Calculated properties

Crystal, Case, Functional, Remark, Result
"gold (111) surface, bare before adsorption, with 3.4 × 10¹⁴ F atoms/cm² adsorbed", 0.87 nm² cell, rev-vdW-DF2//r2SCAN+rVV10, r2SCAN+rVV10 missed its lab check on level shifts, Φ 6.33 eV; ΔΦ relative to the unmodified surface 0.89 eV
single Zn adatom on clean RuAl(110), -, transition-state theory on r2SCAN+rVV10 with rev-vdW-DF2's prefactor, this method missed its lab check on barriers; the program warned about an electronic state; the slab's magnetism may be an artefact, "surface-diffusion hop rate per path, lowest-barrier direction, 25 °C 690000 s⁻¹; surface-diffusion hop rate per path, lowest-barrier direction, 100 °C 1.7e+07 s⁻¹; surface-diffusion hop rate per path, lowest-barrier direction, 250 °C 6.2e+08 s⁻¹; surface-diffusion hop rate per path, lowest-barrier direction, 400 °C 4.7e+09 s⁻¹"